Crystal & Case & Functional & Remark & ¹⁷O quadrupolar coupling constant C_Q [MHz] \\
\hline
underdense amorphous InGaZnO₄ of density 4.75 g/cm³ & O atom (bonded to 2 In and 2 Ga at 1.88 to 2.41 Å), defect-free, quenched sample 6 & r2SCAN with semicore states & such values missed their lab check; a learned potential made the glass & -3.05 \\